Computed values

| compound | symmetry | system | method | result | experimental value |
|---|---|---|---|---|---|
| W3Mo3Pt2 | No. 115 | - | SOGGA | average DOS within approximately ±0.2 eV of the Fermi level 0.787 states/eV per atom | - |
| ZnTaN2 | No. 123 | - | AM05+SOC | average DOS within approximately ±0.2 eV of the Fermi level 0.202 states/eV per atom; Fermi-surface average of vF 8.084 10⁵ m/s | - |
| Mo2Si | No. 140 | using the Ta2Si cell parameters | HSE06 | average DOS within approximately ±0.2 eV of the Fermi level 0.646 states/eV per atom | - |
| Ti2Se | No. 129 | - | WC | average DOS within approximately ±0.2 eV of the Fermi level 0.999 states/eV per atom | - |
| WSeTe | No. 12 | -3% (100) biaxial strain, out-of-plane dimension fixed | SCAN | average DOS within approximately ±0.2 eV of the Fermi level 0.242 states/eV per atom | - |
| ZrV2Ru3 | No. 123 | - | optB88-vdW | average DOS within approximately ±0.2 eV of the Fermi level 0.948 states/eV per atom | - |
| SnSi7 | No. 156 | -2.4% strain applied along the [1-100] axis | GFN1-xTB (tight binding) | average DOS within approximately ±0.2 eV of the Fermi level 0.110 states/eV per atom; E_strain 4.183 meV/atom; uniaxial stress σ (positive in tension) -2.297 GPa | - |
| Ga3BNAs3 | Cm | - | r²SCAN | average DOS within approximately ±0.2 eV of the Fermi level 0.055 states/eV per atom | - |
| LaCuP | I41md | on the lattice of LaRhP | HSE06 | average DOS within approximately ±0.2 eV of the Fermi level 0.533 states/eV per atom | - |
| L12 Mn3Pt | - | - | LAK | average DOS within approximately ±0.2 eV of the Fermi level 0.720 states/eV per atom; Fermi-surface average of vF 3.352 10⁵ m/s; spin polarisation near the Fermi level -58.09 %; maximum local spin moment 3.941 μB | ordered moment 3 μB (Cu3Au type, for Mn, 77 K, atomically ordered) |
| Au3CuAg2 | No. 12 | -1.5% strain applied along the [010] axis | PBEsol | average DOS within approximately ±0.2 eV of the Fermi level 0.252 states/eV per atom; E_strain 0.371 meV/atom; uniaxial stress σ (positive in tension) -0.493 GPa | - |
| TaRh2Ga | I4/mmm | - | mBEEF | average DOS within approximately ±0.2 eV of the Fermi level 0.311 states/eV per atom; Fermi-surface average of vF 3.398 10⁵ m/s | - |
| W2VMoC4 | No. 160 | - | HSE06 | average DOS within approximately ±0.2 eV of the Fermi level 0.478 states/eV per atom | - |
| RuCu8 | No. 139 | using the RuNi8 cell parameters | r²SCAN | average DOS within approximately ±0.2 eV of the Fermi level 0.592 states/eV per atom | - |
| Ca2AuCuP2 | No. 187 | biaxially strained by +0.5% in the (10-10) plane | PBEsol | average DOS within approximately ±0.2 eV of the Fermi level 0.230 states/eV per atom; E_strain 0.458 meV/atom; mean in-plane stress σ∥ (positive = tensile) 0.684 GPa | - |
| 1T-niobium(IV) telluride | - | +2.25% strain applied along the [11-20] axis | optB86b-vdW | average DOS within approximately ±0.2 eV of the Fermi level 0.694 states/eV per atom; Fermi-surface average of vF 4.212 10⁵ m/s; E_strain 3.602 meV/atom; uniaxial stress σ (positive in tension) 1.992 GPa | - |
| Co4Ti3Al | No. 229 | - | r²SCAN | average DOS within approximately ±0.2 eV of the Fermi level 0.454 states/eV per atom; spin polarisation near the Fermi level 82.17 %; maximum local spin moment 1.172 μB | - |
| Ga2SnPbSe2 | R3m | - | rVV10 | average DOS within approximately ±0.2 eV of the Fermi level 0.291 states/eV per atom; c11 62.36 GPa; c12 26.77 GPa; c13 16.89 GPa; c33 56.17 GPa; c44 8.33 GPa | - |
| Zr3ZnAl2 | No. 123 | - | PBEsol | average DOS within approximately ±0.2 eV of the Fermi level 0.861 states/eV per atom; polarization-averaged intraband plasma energy 4.666 eV; ħω_p,ab 5.195 eV; Drude plasma energy ħω_p along the c axis 3.366 eV; orientation-averaged ρλ product 10.03 10⁻¹⁶ Ω m²; (ρλ)_ab 7.986 10⁻¹⁶ Ω m² | - |
| SrMgTiPt2 | No. 119 | - | vdW-DF2 | average DOS within approximately ±0.2 eV of the Fermi level 0.930 states/eV per atom; Hill shear modulus 24.49 GPa; Young's modulus (Voigt–Reuss–Hill average) 65.71 GPa; c11 98.72 GPa; c12 54.34 GPa; c13 55.30 GPa | - |
| Ru3Ni2 | No. 65 | - | r²SCAN | average DOS within approximately ±0.2 eV of the Fermi level 1.266 states/eV per atom; Hill shear modulus 126.8 GPa; Young's modulus (Voigt–Reuss–Hill average) 331.2 GPa; polycrystalline Poisson's ratio ν (Hill average) 0.306; polycrystalline longitudinal sound velocity 6.344 km s⁻¹; polycrystalline shear wave velocity 3.354 km s⁻¹ | - |
| HfFeGa5 | P4/mmm | -3.6% uniaxial strain along [100], other dimensions held | r²SCAN | average DOS within approximately ±0.2 eV of the Fermi level 0.314 states/eV per atom; E_strain 16.09 meV/atom; uniaxial stress σ (positive in tension) -9.405 GPa | - |
| cubic vanadium(IV) carbide | - | sheared by +1.12% between the [110] and [001] axes | rVV10 | average DOS within approximately ±0.2 eV of the Fermi level 0.593 states/eV per atom; Fermi-surface average of vF 4.480 10⁵ m/s; E_strain 0.646 meV/atom; tangential stress 2.044 GPa | - |
| Ga2Al2PSb3 | No. 160 | - | r²SCAN | average DOS within approximately ±0.2 eV of the Fermi level 0.031 states/eV per atom | - |